formula & symmetry & system & theory & calculated band gap [eV] \\
\hline
cristobalite-type BPO₄ & - & uniaxial [100] strain of -0.5% & DFT (PBEsol) & 7.5 \\
orthorhombic CsSnClI₂ & Pmmm, no. 47 & - & PBEsol0 & 3.0 \\
Bi2S3 & - & sheet & PBE0@PBE & 2.3 \\
orthorhombic GeBi₂Se₂Te₂ & Imm2, no. 44 & - & DFT (r2SCAN) & 0.2 \\
orthorhombic TiV₂W₃N₆ & Imm2, no. 44 & uniaxial [001] strain of +3% & DFT (r2SCAN) & 0.0 \\
tetragonal CuSn₃O₄ & P4mm, no. 99 & -0.8% biaxial strain parallel to (001) & PBEsol+D3(BJ) & 0.0 \\
cubic CuAlCr₄S₈ & F4̄3m, no. 216 & - & rSCAN & 0.6 \\
monoclinic Zr₃GeO₈ & C2/m, no. 12 & at the lattice parameters of Sn₃GeO₈ & HSE06@PBE & 4.1 \\